{"formula": "ordered Hf0.5Ti0.5N", "sg": "C2/m", "xc": "optB86b-vdW", "remark": "doubtful: it includes the strain energy of another functional's geometry", "ΔE_f [eV atom⁻¹]": -1.95}
{"formula": "CrPd3Pt", "sg": "Cm", "xc": "PBEsol", "net magnetic moment μ [μ_B/atom]": 0.55}
{"formula": "Ta3Si2", "sg": "P4/mbm", "xc": "LDA", "remark": "doubtful: it includes the strain energy of another functional's geometry", "ΔE_f [eV atom⁻¹]": -0.59}
{"formula": "SnHgS2 (010)", "sg": "P-1", "case": "10.4 Å thick", "xc": "HSE06", "remark": "doubtful: it includes the strain energy of another functional's geometry", "surface energy [J/m²]": 0.30}
{"formula": "ordered LaAs0.2P0.6Sb0.2", "sg": "Cm", "xc": "r2SCAN", "remark": "doubtful: it includes the strain energy of another functional's geometry", "mixing enthalpy with respect to C2/m La5P4Sb and C2/m La5As4Sb [meV atom⁻¹]": 1.905}
{"formula": "VCu2 (10-11)", "sg": "P6/mmm", "case": "10.0 Å thick", "xc": "MACE-MPA-0 (machine-learned potential)", "surface energy [J/m²]": 1.49}
{"formula": "Mo2Sb3", "sg": "C2/m", "case": "(100) surface, 17.8 Å film", "xc": "HSE06", "remark": "doubtful: it includes the strain energy of another functional's geometry", "surface energy [J/m²]": 0.70}
{"formula": "Sn2TeS6", "sg": "P-31m", "case": "2D sheet, 2L", "xc": "rev-vdW-DF2", "EA [eV]": 5.15}